Relaxed structures from a DFT study of EtOH adsorbed on bare Ni(100)

They can include metastable forms and reference structures, such as a clean host or a free molecule. Learned potentials proposed many of the starting structures, and made any amorphous part.

A slab (C2H6Ni64O, net moment 48.1 μB), relaxed in r2SCAN+rVV10 with the first 32 atoms held:
73
Lattice="9.8011 0 0 0 9.8011 0 0 0 26" pbc="T T F"
Ni 1.225 1.225 5
Ni 3.675 1.225 5
Ni 6.126 1.225 5
Ni 8.576 1.225 5
Ni 1.225 3.675 5
Ni 3.675 3.675 5
Ni 6.126 3.675 5
Ni 8.576 3.675 5
Ni 1.225 6.126 5
Ni 3.675 6.126 5
Ni 6.126 6.126 5
Ni 8.576 6.126 5
Ni 1.225 8.576 5
Ni 3.675 8.576 5
Ni 6.126 8.576 5
Ni 8.576 8.576 5
Ni 0 0 6.733
Ni 2.45 0 6.733
Ni 4.901 0 6.733
Ni 7.351 0 6.733
Ni 0 2.45 6.733
Ni 2.45 2.45 6.733
Ni 4.901 2.45 6.733
Ni 7.351 2.45 6.733
Ni 0 4.901 6.733
Ni 2.45 4.901 6.733
Ni 4.901 4.901 6.733
Ni 7.351 4.901 6.733
Ni 0 7.351 6.733
Ni 2.45 7.351 6.733
Ni 4.901 7.351 6.733
Ni 7.351 7.351 6.733
Ni 1.226 1.226 8.5
Ni 3.673 1.226 8.496
Ni 6.129 1.226 8.495
Ni 8.575 1.225 8.502
Ni 1.223 3.668 8.478
Ni 3.68 3.689 8.503
Ni 6.122 3.688 8.5
Ni 8.579 3.667 8.477
Ni 1.223 6.125 8.491
Ni 3.683 6.125 8.531
Ni 6.116 6.125 8.534
Ni 8.576 6.126 8.493
Ni 1.222 8.584 8.478
Ni 3.68 8.563 8.501
Ni 6.123 8.564 8.498
Ni 8.579 8.585 8.477
Ni 2.416 4.893 10.146
Ni 7.383 4.894 10.147
Ni 2.417 7.36 10.144
Ni 7.383 7.359 10.145
Ni 4.901 0.019 10.166
Ni 4.901 2.431 10.169
Ni 0 2.456 10.165
Ni 2.453 2.455 10.164
Ni 7.348 2.456 10.163
Ni 9.8 4.898 10.162
Ni -0.001 7.354 10.162
Ni 0.001 9.795 10.165
Ni 2.454 9.796 10.163
Ni 7.348 9.795 10.163
Ni 4.895 4.827 10.274
Ni 4.896 7.424 10.267
O 5.001 6.134 11.931
H 5.925 6.162 12.238
H 3.089 6.053 12.596
H 3.955 8.344 13.046
C 4.066 6.204 13.062
H 4.285 5.357 13.715
C 4.172 7.537 13.75
H 5.168 7.694 14.168
H 3.449 7.585 14.566

A slab (C2H6Ni64O, net moment 48.1 μB), relaxed in r2SCAN+rVV10 with the first 32 atoms held:
73
Lattice="9.8011 0 0 0 9.8011 0 0 0 26" pbc="T T F"
Ni 1.225 1.225 5
Ni 3.675 1.225 5
Ni 6.126 1.225 5
Ni 8.576 1.225 5
Ni 1.225 3.675 5
Ni 3.675 3.675 5
Ni 6.126 3.675 5
Ni 8.576 3.675 5
Ni 1.225 6.126 5
Ni 3.675 6.126 5
Ni 6.126 6.126 5
Ni 8.576 6.126 5
Ni 1.225 8.576 5
Ni 3.675 8.576 5
Ni 6.126 8.576 5
Ni 8.576 8.576 5
Ni 0 0 6.733
Ni 2.45 0 6.733
Ni 4.901 0 6.733
Ni 7.351 0 6.733
Ni 0 2.45 6.733
Ni 2.45 2.45 6.733
Ni 4.901 2.45 6.733
Ni 7.351 2.45 6.733
Ni 0 4.901 6.733
Ni 2.45 4.901 6.733
Ni 4.901 4.901 6.733
Ni 7.351 4.901 6.733
Ni 0 7.351 6.733
Ni 2.45 7.351 6.733
Ni 4.901 7.351 6.733
Ni 7.351 7.351 6.733
Ni 1.218 1.223 8.479
Ni 3.675 1.223 8.491
Ni 6.133 1.222 8.478
Ni 8.577 1.226 8.5
Ni 1.238 3.68 8.503
Ni 3.675 3.684 8.531
Ni 6.113 3.68 8.501
Ni 8.576 3.673 8.496
Ni 1.238 6.122 8.5
Ni 3.675 6.116 8.534
Ni 6.113 6.123 8.498
Ni 8.576 6.129 8.495
Ni 1.216 8.579 8.477
Ni 3.675 8.576 8.493
Ni 6.135 8.579 8.477
Ni 8.576 8.575 8.502
Ni 2.442 2.417 10.147
Ni 4.91 2.417 10.144
Ni 2.443 7.383 10.147
Ni 4.908 7.383 10.145
Ni 0.006 0 10.165
Ni 4.904 -0.001 10.162
Ni 7.345 0.001 10.165
Ni 0.005 2.453 10.164
Ni 7.346 2.454 10.163
Ni 7.369 4.901 10.166
Ni 9.782 4.901 10.169
Ni 0.006 7.348 10.164
Ni 7.345 7.348 10.163
Ni 2.448 9.8 10.162
Ni 2.376 4.895 10.274
Ni 4.973 4.896 10.268
O 3.682 5.002 11.932
H 3.709 5.925 12.238
H 3.599 3.09 12.597
H 5.889 3.956 13.053
C 3.748 4.068 13.063
H 2.9 4.287 13.713
C 5.08 4.173 13.755
H 5.237 5.17 14.174
H 5.125 3.45 14.571

A slab (C2H6Ni64O, net moment 48.1 μB), relaxed in r2SCAN+rVV10 with the first 32 atoms held:
73
Lattice="9.8011 0 0 0 9.8011 0 0 0 26" pbc="T T F"
Ni 1.225 1.225 5
Ni 3.675 1.225 5
Ni 6.126 1.225 5
Ni 8.576 1.225 5
Ni 1.225 3.675 5
Ni 3.675 3.675 5
Ni 6.126 3.675 5
Ni 8.576 3.675 5
Ni 1.225 6.126 5
Ni 3.675 6.126 5
Ni 6.126 6.126 5
Ni 8.576 6.126 5
Ni 1.225 8.576 5
Ni 3.675 8.576 5
Ni 6.126 8.576 5
Ni 8.576 8.576 5
Ni 0 0 6.733
Ni 2.45 0 6.733
Ni 4.901 0 6.733
Ni 7.351 0 6.733
Ni 0 2.45 6.733
Ni 2.45 2.45 6.733
Ni 4.901 2.45 6.733
Ni 7.351 2.45 6.733
Ni 0 4.901 6.733
Ni 2.45 4.901 6.733
Ni 4.901 4.901 6.733
Ni 7.351 4.901 6.733
Ni 0 7.351 6.733
Ni 2.45 7.351 6.733
Ni 4.901 7.351 6.733
Ni 7.351 7.351 6.733
Ni 1.237 1.236 8.517
Ni 3.664 1.238 8.518
Ni 6.124 1.223 8.493
Ni 8.574 1.218 8.487
Ni 1.236 3.668 8.517
Ni 3.664 3.667 8.518
Ni 6.123 3.678 8.494
Ni 8.575 3.682 8.487
Ni 1.223 6.124 8.495
Ni 3.679 6.124 8.49
Ni 6.129 6.128 8.491
Ni 8.574 6.129 8.489
Ni 1.221 8.577 8.492
Ni 3.679 8.578 8.487
Ni 6.129 8.573 8.49
Ni 8.574 8.572 8.488
Ni 9.772 2.449 10.138
Ni 7.352 0 10.163
Ni 9.798 0 10.159
Ni 4.93 2.45 10.158
Ni 7.355 2.45 10.161
Ni 2.451 4.933 10.158
Ni 4.905 4.906 10.159
Ni 7.352 4.9 10.164
Ni 9.797 4.898 10.159
Ni 0 7.351 10.165
Ni 2.452 7.356 10.162
Ni 4.9 7.352 10.163
Ni 7.352 7.351 10.166
Ni 2.451 9.776 10.153
Ni 4.903 9.795 10.154
Ni 2.461 2.451 10.332
O 2.251 2.584 12.344
H 1.294 2.705 12.437
H 4.711 1.571 12.49
H 2.442 0.539 12.712
C 2.685 1.491 13.205
C 4.163 1.632 13.441
H 4.396 2.587 13.912
H 4.517 0.82 14.077
H 2.12 1.561 14.137

A slab (C2H6Ni64O, net moment 48.1 μB), relaxed in r2SCAN+rVV10 with the first 32 atoms held:
73
Lattice="9.8011 0 0 0 9.8011 0 0 0 26" pbc="T T F"
Ni 1.225 1.225 5
Ni 3.675 1.225 5
Ni 6.126 1.225 5
Ni 8.576 1.225 5
Ni 1.225 3.675 5
Ni 3.675 3.675 5
Ni 6.126 3.675 5
Ni 8.576 3.675 5
Ni 1.225 6.126 5
Ni 3.675 6.126 5
Ni 6.126 6.126 5
Ni 8.576 6.126 5
Ni 1.225 8.576 5
Ni 3.675 8.576 5
Ni 6.126 8.576 5
Ni 8.576 8.576 5
Ni 0 0 6.733
Ni 2.45 0 6.733
Ni 4.901 0 6.733
Ni 7.351 0 6.733
Ni 0 2.45 6.733
Ni 2.45 2.45 6.733
Ni 4.901 2.45 6.733
Ni 7.351 2.45 6.733
Ni 0 4.901 6.733
Ni 2.45 4.901 6.733
Ni 4.901 4.901 6.733
Ni 7.351 4.901 6.733
Ni 0 7.351 6.733
Ni 2.45 7.351 6.733
Ni 4.901 7.351 6.733
Ni 7.351 7.351 6.733
Ni 1.226 1.216 8.499
Ni 3.672 1.215 8.498
Ni 6.13 1.231 8.483
Ni 8.573 1.229 8.485
Ni 1.221 3.675 8.492
Ni 3.68 3.675 8.493
Ni 6.126 3.675 8.496
Ni 8.575 3.675 8.494
Ni 1.227 6.135 8.5
Ni 3.672 6.135 8.499
Ni 6.13 6.12 8.484
Ni 8.573 6.122 8.485
Ni 1.232 8.575 8.526
Ni 3.669 8.575 8.522
Ni 6.128 8.576 8.499
Ni 8.579 8.576 8.501
Ni 4.918 0.002 10.153
Ni 7.349 0.004 10.167
Ni 9.785 0.007 10.16
Ni 2.452 0.058 10.221
Ni 4.901 2.447 10.163
Ni 7.351 2.449 10.164
Ni 9.8 2.45 10.163
Ni 2.45 2.467 10.162
Ni 2.45 4.883 10.161
Ni 4.901 4.903 10.163
Ni 7.351 4.901 10.163
Ni 9.8 4.9 10.163
Ni 2.452 7.29 10.228
Ni 4.919 7.348 10.152
Ni 7.35 7.347 10.167
Ni 9.784 7.343 10.16
H 2.4 7.611 12.075
H 2.393 9.447 12.087
H 4.503 8.55 12.485
C 2.582 8.528 12.717
O 3.874 8.528 13.228
H 0.558 8.502 13.415
C 1.567 8.511 13.831
H 1.706 7.622 14.447
H 1.687 9.396 14.456

A slab (C2H6Ni64O, net moment 40.7 μB), relaxed in rev-vdW-DF2 with the first 32 atoms held:
73
Lattice="9.8913 0 0 0 9.8913 0 0 0 26.2392" pbc="T T F"
Ni 1.236 1.236 5.046
Ni 3.709 1.236 5.046
Ni 6.182 1.236 5.046
Ni 8.655 1.236 5.046
Ni 1.236 3.709 5.046
Ni 3.709 3.709 5.046
Ni 6.182 3.709 5.046
Ni 8.655 3.709 5.046
Ni 1.236 6.182 5.046
Ni 3.709 6.182 5.046
Ni 6.182 6.182 5.046
Ni 8.655 6.182 5.046
Ni 1.236 8.655 5.046
Ni 3.709 8.655 5.046
Ni 6.182 8.655 5.046
Ni 8.655 8.655 5.046
Ni 0 0 6.795
Ni 2.473 0 6.795
Ni 4.946 0 6.795
Ni 7.419 0 6.795
Ni 0 2.473 6.795
Ni 2.473 2.473 6.795
Ni 4.946 2.473 6.795
Ni 7.419 2.473 6.795
Ni 0 4.946 6.795
Ni 2.473 4.946 6.795
Ni 4.946 4.946 6.795
Ni 7.419 4.946 6.795
Ni 0 7.419 6.795
Ni 2.473 7.419 6.795
Ni 4.946 7.419 6.795
Ni 7.419 7.419 6.795
Ni 1.236 1.237 8.568
Ni 3.705 1.237 8.56
Ni 6.187 1.237 8.561
Ni 8.656 1.236 8.568
Ni 1.235 3.703 8.559
Ni 3.717 3.72 8.575
Ni 6.175 3.718 8.574
Ni 8.657 3.701 8.557
Ni 1.234 6.182 8.553
Ni 3.716 6.182 8.579
Ni 6.172 6.181 8.584
Ni 8.654 6.182 8.554
Ni 3.718 8.645 8.574
Ni 6.176 8.646 8.573
Ni 1.235 8.662 8.558
Ni 8.657 8.663 8.557
Ni 2.443 4.944 10.242
Ni 7.446 4.944 10.241
Ni 2.443 7.421 10.239
Ni 7.447 7.421 10.239
Ni 4.946 0.021 10.256
Ni 0.001 2.475 10.261
Ni 2.476 2.474 10.261
Ni 4.946 2.452 10.258
Ni 7.417 2.475 10.261
Ni 4.935 4.888 10.331
Ni 9.889 4.948 10.253
Ni 9.89 7.417 10.254
Ni 4.936 7.476 10.328
Ni 0.001 9.889 10.261
Ni 2.476 9.889 10.26
Ni 7.416 9.889 10.261
O 5.072 6.205 12.059
H 6.016 6.232 12.335
H 3.172 6.138 12.785
C 4.171 6.295 13.22
H 4.061 8.448 13.183
H 4.407 5.452 13.887
C 4.294 7.641 13.894
H 5.307 7.803 14.293
H 3.584 7.699 14.732

A slab (C2H6Ni64O, net moment 40.4 μB), relaxed in vdW-DF2 with the first 32 atoms held:
73
Lattice="10.2343 0 0 0 10.2343 0 0 0 27.1492" pbc="T T F"
Ni 1.279 1.279 5.221
Ni 3.837 1.279 5.221
Ni 6.397 1.279 5.221
Ni 8.955 1.279 5.221
Ni 1.279 3.837 5.221
Ni 3.837 3.837 5.221
Ni 6.397 3.837 5.221
Ni 8.955 3.837 5.221
Ni 1.279 6.397 5.221
Ni 3.837 6.397 5.221
Ni 6.397 6.397 5.221
Ni 8.955 6.397 5.221
Ni 1.279 8.955 5.221
Ni 3.837 8.955 5.221
Ni 6.397 8.955 5.221
Ni 8.955 8.955 5.221
Ni 0 0 7.031
Ni 2.558 0 7.031
Ni 5.118 0 7.031
Ni 7.676 0 7.031
Ni 0 2.558 7.031
Ni 2.558 2.558 7.031
Ni 5.118 2.558 7.031
Ni 7.676 2.558 7.031
Ni 0 5.118 7.031
Ni 2.558 5.118 7.031
Ni 5.118 5.118 7.031
Ni 7.676 5.118 7.031
Ni 0 7.676 7.031
Ni 2.558 7.676 7.031
Ni 5.118 7.676 7.031
Ni 7.676 7.676 7.031
Ni 1.279 1.28 8.866
Ni 3.833 1.279 8.856
Ni 6.402 1.28 8.856
Ni 8.956 1.28 8.866
Ni 1.278 3.83 8.855
Ni 6.39 3.849 8.872
Ni 8.957 3.829 8.854
Ni 3.847 3.85 8.873
Ni 1.278 6.396 8.851
Ni 3.849 6.396 8.887
Ni 6.382 6.396 8.893
Ni 8.954 6.396 8.852
Ni 3.849 8.942 8.873
Ni 6.389 8.944 8.872
Ni 1.278 8.963 8.854
Ni 8.957 8.965 8.853
Ni 5.117 0.028 10.607
Ni 5.117 2.533 10.609
Ni 0.001 2.561 10.611
Ni 2.562 2.559 10.61
Ni 7.674 2.56 10.61
Ni 2.528 5.112 10.591
Ni 7.705 5.113 10.591
Ni 10.233 5.119 10.603
Ni -0.001 7.674 10.602
Ni 2.526 7.682 10.587
Ni 7.709 7.682 10.588
Ni 0.001 10.232 10.611
Ni 2.562 10.233 10.609
Ni 7.673 10.233 10.609
Ni 5.106 5.035 10.687
Ni 5.107 7.76 10.695
O 5.249 6.461 12.541
H 6.184 6.469 12.826
H 3.353 6.427 13.312
C 4.35 6.555 13.732
H 4.278 8.718 13.758
H 4.58 5.707 14.378
C 4.51 7.895 14.437
H 5.527 8.027 14.815
H 3.824 7.943 15.287
